rVV10 gives C17Fe5O16Pd (P-1) a formation energy of -0.7 eV/atom. BEEF-vdW gives Ag6Cu3AlIn2 (C2/m) (remark: doubtful: it includes the strain energy of another functional's geometry) a formation energy of 0.1 eV/atom. MACE-MPA-0 (machine-learned potential) gives Co3RuPtNi3 (Fmmm) a formation energy of 0.1 eV/atom. SCAN gives Hf2Mg2Nb (I4/mmm) (remark: doubtful: it includes the strain energy of another functional's geometry) a formation energy of 0.1 eV/atom. r²SCAN predicts that Mn3Pt5 (P4/mmm) (remark: not the ground state) has a formation energy of -0.5 eV/atom. PET-OMAD-S (machine-learned potential) gives AsGaIn5Sb5 (P3m1) a formation energy of -0.1 eV/atom. r²SCAN gives CdCu2Se4Si (I-42m) a formation energy of -0.5 eV/atom. MS2 gives Hf7Te (Fm-3m) (remark: doubtful: it includes the strain energy of another functional's geometry) a formation energy of -0.1 eV/atom. r²SCAN gives ordered Al0.5Ga0.5P0.75As0.25 (P3m1) a formation energy of -0.6 eV/atom. r2SCAN+SOC gives La4SbSnTe2 (P2/m) a formation energy of -1.6 eV/atom. rMS-RPBEl predicts that Ag2SbGaTe4 (Aem2) (remark: doubtful: it includes the strain energy of another functional's geometry) has a formation energy of -0.1 eV/atom. N12 gives Ag2Li2MoO4 (C2/m) (remark: doubtful: it includes the strain energy of another functional's geometry) a formation energy of -1.3 eV/atom.